First-principles data

With HSE, we obtain for H2 I1 Na1 S1 [Pmma] a calculated Eg (1L) of 4.25 eV.
Calculations on ZrTeSe4 [P2/m] with HSE yield a calculated Eg (1L) of 1.43 eV.
With HSE, we obtain for Pd1 S4 Sn1 [P2/m] a calculated Eg (1L) of 1.66 eV.
Calculations on C30H28Co2N6O10 [P-1] with HSE yield a calculated Eg (1L) of 4.00 eV.
Calculations on Pd1 Se4 V1 [Cm] with HSE yield a calculated Eg (1L) of 0.50 eV.
With HSE, we obtain for ZnTi2Sn2O7 [C2/c] a calculated Eg (1L) of 4.70 eV.
Calculations on S1 Te1 Zr1 [C2/m] with HSE yield a calculated Eg (1L) of 0.40 eV.
Calculations on ordered SnTe0.5Se1.5 [Pmn21] with HSE yield a calculated Eg (1L) of 0.55 eV.
Calculations on Sc2PuCl6 [C2/m] with r2SCAN+rVV10 yield a calculated Eg (1L) of 0.51 eV, a calculated minimum direct band gap of the monolayer of 0.52 eV and a calculated monolayer bandgap with SOC of 0.54 eV.
Calculations on Hf1 S1 Te1 [P3m1] with r2SCAN+rVV10 yield a calculated Eg (1L) of 0.18 eV, a calculated minimum direct band gap of the monolayer of 0.83 eV and a calculated monolayer bandgap with SOC of 0.00 eV.
Calculations on Zn(NO3)2 [R3] with HSE yield a calculated Eg (1L) of 3.52 eV.
Calculations on vanadium oxytrifluoride [Pc] with HSE yield a calculated Eg (1L) of 4.99 eV.